Computed values

Compound	Space group	Case	Method	Result
rhombohedral CrMn₃Mo₂	R3̄m, No. 166	-	DFT (PBEsol)	E_form -0.1 eV/atom
rhombohedral Al₂B₂GaSb₅	R3m, No. 160	R3m-type order, 40% pairs of dissimilar atoms	DFT (r2SCAN)	lattice parameter a 4.103 Å; unit cell dimension c 51.04 Å; density ρ 5.050 g cm⁻³; avg. NN distance r_NN 2.454 Å
cubic Ni₃S₄Sn	P4̄3m, No. 215	-	PET-OMat-S (machine-learned potential)	bulk modulus 41 GPa
tetragonal HfMn₄Sc₅	P4/mmm, No. 123	-	hybrid DFT (HSE06)	E_form 0.0 eV/atom
orthorhombic BaGa₂Se₄	Cccm, No. 66	+0.75% isotropic strain within the (010) plane	hybrid DFT (HSE06)	calculated band gap E_g 2.8 eV
YFeSn	P4/nmm	on the lattice of YFeGe	PBEsol+SOC	density of electronic states g(E) within roughly 0.2 eV on either side of the Fermi level 1.020 states/eV per atom; maximum site-projected spin moment 0.474 μB; largest orbital moment magnitude on any atom 0.020 μB
tetragonal Co₄Ga₃InLa₂	P4̄m2, No. 115	uniaxial ε_[001] = +1%, ε_⊥ = 0	TASK	calculated band gap E_g 0.0 eV
rhombohedral GaNiO₆Sn₂	R3, No. 146	-	DFT (PBEsol)	E_form -1.5 eV/atom